First-principles data

Task: estimate the PET-MAD (on structures that it relaxed, not DFT) result for the (121) face of orthorhombic Cu4Sc3Ge4 [Immm, #71].
Answer: Ea(H2(g) dissociative adsorption, MLIP//MLIP) 0.31 eV and ΔE‡(H2* dissociation, MLIP//MLIP) 0.54 eV